[PBEsol+DMFT at 600 K, paramagnetic] SrCo(TeO3)2 in P21/c, double counting: following, kelvin: 600: paramagnetic bandgap Eg calculated with DMFT = 3.3 eV, maximum persistent local magnetic moment along one axis in the paramagnetic state (DMFT) = 2.9 Bohr magnetons, largest equal-time local moment ⟨m_z²⟩^(1/2) from dynamical mean-field theory (DMFT) = 2.91 Bohr magnetons
[r2SCAN+U] CrCo2LiO4 in C2/m, no. 12: mean atomic volume = 9.2 Å³ per atom
[r2SCAN+U] V2LiF5 in Imm2, no. 44: largest local moment = 2.26 Bohr magnetons, magnetic polarization J = 0.00 T, energy change from FM to the most stable non-FM ordering = -5 meV per magnetic atom
[GGA-PBE] CsYbI3 in Pnma: density = 4.84 g/cm3, energy relative to competing phases = 8 meV atom⁻¹, cohesive energy per atom = 2.81 eV/atom